Formula	Symmetry	System	Functional	Remark	Result
an extra Al atom in hydrogenated amorphous silicon, with 10% H	-	charge +1, mean over cells	r2SCAN meta-GGA	not checked against measurements; a learned potential made the glass; a saddle is unconfirmed	activation barrier for moving 10 Å from the ground-state site 2.26 eV
the reaction RuF5* → RuF4* + F* on Ru/Si-terminated CsCl-type RuSi(110)	-	-	RPBE//rev-vdW-DF2	this method puts whole depositions too far uphill	reaction energy at infinite separation of the adsorbed species -0.36 eV
In-Ga-Zn oxide (amorphous, 10:1:1 metal atomic ratio)	-	O atom (bonded to 4 In; 3.23 Å from the defect) at an O vacancy (charge 0; the missing O was bonded to 3 In; nearest metals In at 1.9 Å, In at 2.0 Å, In at 2.3 Å, In at 3.5 Å and In at 3.8 Å)	HSE06 on r2SCAN geometries	such values missed their lab check; a learned potential made the glass; it may ionize in a larger cell	oxygen-17 quadrupolar coupling C_Q 1.91 MHz
5-layer-thick WSe2 film stacked AbA-CaC-AcA-CaC-AbA	-	anion positions in capital letters, lowest atomic plane first	HSE06-D3(BJ) on r2SCAN+rVV10 geometries	not checked against measurements	ΔV (top vacuum − bottom vacuum) 0.0 mV; 2D sheet polarization normal to the plane (positive toward the top) 0.000 pC/m
c-boron phosphide	-	substitutional indium impurity at the boron site (InB), electrically neutral	r2SCAN meta-GGA	-	In displacement from the ideal lattice site 0.00 Å
amorphous InGaZnO4 of low density (5.24 g/cm³)	-	Ga atom (bonded to 4 O; 2.65 Å from the defect) at an O vacancy (charge +2; the missing O was bonded to 2 Ga and 1 Zn; nearest metals Zn at 1.7 Å, Ga at 2.6 Å, Ga at 2.8 Å, Ga at 3.6 Å and Ga at 3.7 Å)	LAK on r2SCAN geometries	such values missed their lab check; a learned potential made the glass; includes a lasting rearrangement of the glass	⁷¹Ga quadrupolar coupling constant C_Q 24.8 MHz
amorphous Si3N4 with 4.3 NH2 and 4.3 NH per nm², carrying the product of Mo(C6H6)2 → Mo(C6H6)* + C6H6	-	reaction Mo(C6H6)* + H2 → MoH(C6H6·H)*, 1.16 nm² surface unit cell, gas-phase pressure of 10 Pa	transition-state theory on r2SCAN+rVV10	not checked against measurements; a lower path may exist; includes a rearrangement of the surface; its edge-sharing tetrahedra may be unusually reactive; one patch of a glass that a learned potential made; the adsorbed molecule has a nearly broken bond; the precursor's own reaction is doubtful; the slab has a lower form; with estimated vibrations	Arrhenius activation energy for reaction from the adsorbed state (250 °C) 0.89 eV; log10 A (s⁻¹), reaction from the adsorbed state, 250 °C 12.7; common logarithm of the forward reaction rate coefficient (per second, from the adsorbed state) at 250 °C 4.1; log10 of the one-way (forward) rate per site in s⁻¹ at 250 °C, with no reverse reaction -5.1
monoclinic gallium oxide	-	substitutional iridium impurity at the gallium site (IrGa), 4i lattice site, nearest-neighbour shell of 6 O atoms, mean separation 2.00 Å	DD-RSH-CAM	-	distance between Ir and its nearest neighbor O in the +3 charge state 1.90 Å; displacement of Ir from the lattice site in charge state +3 0.05 Å; distance between Ir and its nearest neighbor O in the +2 charge state 1.90 Å; displacement of Ir from the lattice site in charge state +2 0.04 Å; distance between Ir and its nearest neighbor O in the +1 charge state 1.94 Å; displacement of Ir from the lattice site in charge state +1 0.07 Å
*Al(N(CH3)2)3 + *Ti(CH3)Cl3 → *Al(N(CH3)2)3Cl + *Ti(CH3)Cl2 step over the Al-terminated γ-TiAl (110) facet	-	-	harmonic transition-state theory on optB88-vdW//rev-vdW-DF2	the same calculation in rev-vdW-DF2 missed its lab check on barriers	log10 k_fwd (s⁻¹ per site, unit coverages) at 200 °C 1.6; log10 k_fwd (s⁻¹ per site, unit coverages) at 300 °C 3.6; log10 k_fwd (s⁻¹ per site, unit coverages) at 400 °C 5.1; log₁₀(k_−1/s⁻¹), reverse step, per site with θ = 1 for each reacting adsorbate, T = 300 °C 6.9
amorphous HfO2 with 6.7×10¹⁴ OH/cm²	-	reaction MeSH → SMe* + H* (by S-H scission; MeSH = methanethiol), 1.19 nm² surface unit cell, gas-phase pressure of 10 Pa	transition-state theory on HSE06-D3(BJ)//r2SCAN+rVV10	r2SCAN+rVV10 missed its lab check on sticking probabilities; one patch of a glass that a learned potential made; other bonds change too; with estimated vibrations	common logarithm of the forward reaction rate coefficient (per second, from the adsorbed state) at 250 °C 9.4
magnesium oxide	Fm-3m	substitutional phosphorus impurity at the magnesium site (PMg), charge state +3	r2SCAN meta-GGA	-	P displacement from the ideal lattice site 0.00 Å
Se-for-P substitution in suspended monolayer black phosphorus	-	-	r2SCAN+rVV10	-	stable charge state at midgap Fermi level 0.00 e